First-principles data

* Ba2ZrSnO6 in P4/mmm, -3% uniaxial strain along [001], other dimensions held: PBEsol (remark: doubtful) harmonic mean of the directional hole effective masses 1.065 m₀, total energy per atom referenced to zero strain 14.22 meV per atom
* trigonal neodymium oxyselenide (Nd2O2Se) in P-3m1, no. 164, biaxially strained by -2% in the (0001) plane: PBE spin polarization around the Fermi energy 100 %, maximum atom-resolved spin moment 2.864 μB, direction-averaged in-plane stress σ_ip (positive for tension) -3.268 GPa
* Pb2SnTiO6 in P4/mmm: PBE (remark: doubtful: it includes the strain energy of another functional's geometry) heat of formation -1.7 eV atom⁻¹
* monoclinic Ca5CdO6 in Cm, no. 8, -1.5% strain applied along the [100] axis: PBEsol longest Ca bond length in the first coordination shell 2.381 angstrom, average lateral strain 0.464 %
* monoclinic caustic soda in P21/m, no. 11, -3% strain applied along the [100] axis: PBE computed bandgap energy 2.8 eV
* tetragonal tin monophosphide (SnP) in I4mm, no. 107: PBEsol computed bandgap energy 0.0 eV
* trigonal In2GaN3 in P3m1, no. 156, biaxially strained by -1.5% in the (0001) plane: PET-OMat-S (machine-learned potential) atomic volume 14 Å³ per atom
* rhombohedral InAlO3 in R-3c, no. 167: SevenNet-l3i5 (machine-learned potential) Voigt–Reuss–Hill shear modulus 60.89 GPa, Young's modulus (Voigt–Reuss–Hill average) 163.3 GPa, single-crystal elastic constant C11 290.0 GPa, single-crystal elastic constant C12 224.1 GPa, single-crystal elastic constant C13 69.58 GPa, single-crystal elastic constant C33 270.8 GPa